DFT results

Compound & Symmetry & Theory & Remark & Mixing energy relative to CuGaC$_4$N$_4$ and CuGaC$_4$P$_4$ in the P-43m structure [meV atom⁻¹] \\
\hline
GaCuC$_4$P$_2$N$_2$ & Cmm2 & GAM & doubtful: it includes the strain energy of another functional's geometry & -33.93 \\